Calculated properties

oxygen vacancy near the a-Al2O3/a-In3GaZn2O8 interface, 6.7 Å into the a-In3GaZn2O8 from interface 2 | HSE06 hybrid DFT (remark: one site in one model; one charge is only metastable; the glass itself may hold the carrier; the defect moves or rebonds away from this site; a lower structure may be missing; this method missed its lab check) | transition level above valence band of amorphous In3GaZn2O8 (+2/0): 2.86 eV